Computed values

r2SCAN gives the Pt<sub>3</sub>Nb<sub>2</sub>(001) surface (space group Immm, #71) (top layer Pt, then Nb) a tensile surface stress τ averaged over in-plane directions of 2.6 N/m.